Computed values

DFT-r2SCAN predicts that monoclinic Y3Co2Sn3 (C2/m) has a calculated band-gap energy of 0.0 eV.
optB88-vdW gives monoclinic Ag2AuSb4 (C2/m) (biaxially strained by +1% in the (001) plane) a calculated band-gap energy of 0.0 eV.
HISS gives ErTlS2 (R-3m) (remark: doubtful) a calculated band-gap energy of 2.1 eV.
BEEF-vdW gives tetragonal BiSbOS2 (P4/nmm) a calculated band-gap energy of 0.4 eV.